According to DFT-PBEsol, calcite-type iron borate (remark: doubtful) has a conduction-band effective mass of 1.72 mₑ.

According to r2SCAN+D3(BJ), C<sub>2</sub>H<sub>6</sub>Zn (P2<sub>1</sub>/c) (under 0.5 GPa) has a conduction-band effective mass of 0.90 mₑ.

According to DFT-r2SCAN, GaYB<sub>2</sub>O<sub>6</sub> (R-3) has a conduction-band effective mass of 0.66 mₑ.

According to r2SCAN+D3(BJ), GaSCl (Amm2) (under biaxial strain of +1.5% in the (001) plane) has a conduction-band effective mass of 0.32 mₑ.

According to revTPSS, GeSi<sub>11</sub> (P31m) has a conduction-band effective mass of 0.27 mₑ.

According to HLE17, BiSO (I4/mmm) has a conduction-band effective mass of 0.40 mₑ.

According to DFT-r2SCAN, MnK<sub>2</sub>Cl<sub>4</sub>Br<sub>2</sub> (I4/mmm) (+2.4% [001] uniaxial strain) has a conduction-band effective mass of 0.68 mₑ.

At the DFT-r2SCAN level, ZnNa<sub>2</sub>SiS<sub>4</sub> (Pc) (in the Ag<sub>2</sub>ZnSiS<sub>4</sub> lattice) shows a conduction-band effective mass of 0.35 mₑ.